Computed values

fluorinated monoclinic HfO2(-111) surface at a F coverage of 18.3 nm⁻², reaction Hf(C2H5)* + F* + Zn(C2H5)2(g) → Hf(C2H5)2* + ZnF(C2H5)(g) at a top Hf atom (originally bonded to already come out onto the surface, 6.3 Å from its site, and has 6 F), rebuilt surface, 1.31 nm² simulation cell by HSE06-D3(BJ)//r2SCAN+rVV10 (remark: not checked against measurements; the surface has many rebuilt forms, and lower ones may exist; the surface is metastable, as it has a lower form) => ligand-uptake reaction energy 1.13 eV